Computed values

## tetragonal Ni2YLa2B2N3 (space group I4/mmm), (100) face, 3.6 Å film
vdW-DF2 results
work function: 3.26 eV

## cubic Al3Ti
WC results
DOS near EF (about ±0.4 eV): 0.567 states/eV per atom

## hexagonal GaInO3
TASK results
calculated widest DOS gap near the Fermi level EF: 3.187 eV
calculated E_LUMO − E_HOMO: 3.187 eV
measured: GaInO3 (β-Ga2O3 type, C2/m): band gap = 3.3 eV (approximate)

## monoclinic Pb3Se2Te (space group P2/m), (110) face, 7.6 Å film
HSE06 results
calculated band gap Eg: 1.23 eV

## triclinic Bi3Sb3S4Te5 (space group P1), silicon dopant on a bismuth site (next to 3 S and 3 Te), 1 in 6
rVV10 results
a-axis lattice constant: 4.314 Å
b-axis lattice constant: 10.30 Å
lattice constant c: 11.18 Å
average bond length at the dopant site (6 nearest neighbors): 2.804 Å
per-atom volume change ΔV/V0: 1.440 %

## tetragonal ZnMgSe2 (space group I-42d), silver dopant on a magnesium site, 1 in 8
LDA results
remark: doubtful: it includes the strain energy of another functional's geometry
substitution energy E_sub: 3.37 eV

## monoclinic Sr4SSe3 (space group P2/c), (010) face, 8.7 Å film
PBEsol results
electron affinity χ: 2.24 eV

## monoclinic NiFe2Pt2Si2 (space group Cm)
r2SCAN results
longitudinal acoustic velocity (polycrystalline average): 4.935 km s⁻¹
polycrystalline transverse sound velocity: 2.324 km s⁻¹
Debye temperature ΘD from the average sound velocity: 332.2 K

## rhombohedral Ti3Zr2C5 (space group R-3m)
HSE03 results
DOS near EF (about ±0.4 eV): 0.117 states/eV per atom

## tetragonal NiPdLaGe2 (space group P4/nmm), (100) face, 6.3 Å film
r2SCAN results
mean NN distance: 2.542 Å
film thickness measured between the outermost atomic centers: 4.495 Å
minimum nearest-neighbour distance: 2.308 Å

## cubic AlZnPdTi (space group F-43m), (110) face, 4.4 Å film
MS-PBEl results
DOS near EF (about ±0.2 eV): 1.003 states/eV per atom

## Co2NiGa3 (space group P4/mmm)
r2SCAN results
DOS near EF (about ±0.4 eV): 0.472 states/eV per atom

## tetragonal Ag5LaF8 (space group I-4m2)
LDA results
remark: doubtful: it includes the strain energy of another functional's geometry
E_f: -1.88 eV per atom

## ThSi2-type YSi2 (space group I41/amd), Mg substituting for Si, 1 in 20
rev-vdW-DF2 results
DOS near EF (about ±0.4 eV): 0.417 states/eV per atom

## MgK2GeSe4, (100) surface slab, about 12 Å thick (on the ordered crystal's own axes), with Te for the outermost Se
r2SCAN results
calculated band gap Eg: 1.96 eV

## Ag2ZnZrSe4 (space group Fmm2)
MN15 results
calculated band gap Eg: 3.37 eV

## hexagonal InNb4SiC2 (space group P-6m2)
PBEsol results
DOS near EF (about ±0.4 eV): 0.441 states/eV per atom

## stannite HgCu2GeS4 (space group I-42m)
HISS results
calculated widest DOS gap near the Fermi level EF: 1.780 eV
calculated E_LUMO − E_HOMO: 1.780 eV
measured: HgCu2GeS4 (high-temperature orthorhombic, Pmn21): band gap = 1.6 eV

## orthorhombic TiAl4GeO10 (space group Amm2), silicon dopant on an aluminum site (site 2 of 2), 8.33% Si
PBEsol results
cell spin magnetic moment: 1 μB
largest on-site spin moment: 0.317 μB

## KNa2GaH6 (space group Fm-3m)
r2SCAN results
E_f: 0.00 eV per atom

## rhombohedral NiCoTaSi3 (space group R3m)
MACE-MPA-0 (machine-learned potential) results
softest optical mode frequency at q = 0 (negative if unstable): 98.52 cm^-1

## monoclinic Cd3SSeTe (space group Pm)
HSE06 results
calculated widest DOS gap near the Fermi level EF: 1.222 eV
calculated E_LUMO − E_HOMO: 1.222 eV

## InTi4, (010) surface slab, about 8 Å thick ({001} on the underlying tetragonal axes), with Tl for the outermost In
HSE06 results
remark: doubtful
work function: 3.99 eV

## Hf4Se (space group I-42d)
PBEsol results
K0: 123 GPa

## cubic AuSr2Sb (space group Fm-3m), (110) face, 5.5 Å film
PBEsol results
electron affinity χ: 2.82 eV

## trigonal Fe5Si (space group P-3m1), tin dopant on a silicon site, 1 in 6
r2SCAN results
DOS near EF (about ±0.4 eV): 0.633 states/eV per atom
spin polarization near the Fermi level: -34.99 %
cell spin magnetic moment: 70.28 μB
largest on-site spin moment: 2.581 μB

## monoclinic Sn5Mg3O8 (space group Pm), neutral tin-site vacancy (site 3 of 5), 32-atom cell, from the pure elements
r2SCAN+rVV10 results
formation enthalpy: 2.15 eV

## tetragonal Sn3ZnRh4Sr2 (space group P-4m2)
LAK results
DOS near EF (about ±0.4 eV): 0.434 states/eV per atom

## WNi2, (110) film, about 11 Å thick ({111} on the underlying cubic axes), with Pd for the outermost Ni
HSE06 results
calculated band gap Eg: 0.00 eV

## monoclinic Sc2Se3 (space group P21/m)
PET-OMat-S (machine-learned potential) results
K0: 39 GPa

## tetragonal Ca2Ru4B2SnSi3 (space group I4mm)
LDA results
E_f: -0.52 eV per atom

## trigonal CoHf6P2 (space group P31m), zirconium dopant on a hafnium site (11-fold site), 1 in 36
BEEF-vdW results
DOS near EF (about ±0.4 eV): 0.723 states/eV per atom